With r2SCAN, we obtain for tetragonal BeNi8ThSi4 (I4/mcm) a ρ of 8.16 g/cm3, a decomposition energy ΔEd (compound minus competing phases) of -23 meV per atom, an energy of cohesion of 5.34 eV/atom and a total DOS at the Fermi energy of 0.68 per eV per atom. With r2SCAN, we obtain for tetragonal CrBa2F6 (I4/mmm) a formation energy from the elements of -3.67 eV/atom. Calculations on monoclinic AgLiO2 (P21/m) with r2SCAN+rVV10 yield a K0 of 66 GPa. Calculations on NaCo3F8 (P-1) with r2SCAN+U yield a theoretical minimum vertical gap between the valence and conduction bands of 0.67 eV. Calculations on monoclinic MoCsCl3 (C2/c) with r2SCAN+U+rVV10 yield a volume per atom of 29.7 Å3/atom. With r2SCANh, we obtain for ordered inverse spinel TiMg2O4 a net magnetic moment μ of 0.00 μB/atom. With r2SCAN+U+rVV10, we obtain for KNiPO4·H2O (Pmn21) a ρ of 3.32 g/cm3 and a decomposition energy ΔEd (compound minus competing phases) of -22 meV per atom. Calculations on trigonal ZnMgCaAs2 (P3m1) with r2SCAN yield a formation energy from the elements of -0.97 eV/atom. Calculations on tetragonal WPaRb2O6 (I4/mmm) with r2SCAN+U yield a formation energy from the elements of -2.79 eV/atom. With a test of r2SCAN+U's magnetic order (no splitting calculated), we obtain for monoclinic MnZnF4 (P2/c) a mean altermagnetic spin-splitting energy calculated with the HSE06 hybrid functional of 0.000 eV. Calculations on Hf3Zr2CoSb3 (P63/mcm) with r2SCAN+rVV10 yield a ρ of 10.50 g/cm3, an energy of cohesion of 5.68 eV/atom and a total DOS at the Fermi energy of 0.545 per eV per atom. With r2SCAN, we obtain for ThCo3Ni2 (P6/mmm) a volume per atom of 14.0 Å3/atom. Calculations on tetragonal W2ZnO6 (P42/mnm) with HSE06 yield a theoretical minimum vertical gap between the valence and conduction bands of 2.26 eV. Calculations on hexagonal PdCsCl3 (P63/mmc) with r2SCAN+rVV10 yield a volume per atom of 27.0 Å3/atom. Calculations on tetragonal Mn2LaC2 (I4/mmm) with r2SCAN yield a formation energy from the elements of -0.18 eV/atom. With r2SCAN, we obtain for tetragonal ThMgN2 (I41/amd) (ISPIN = 1) a theoretical Eg of 1.50 eV.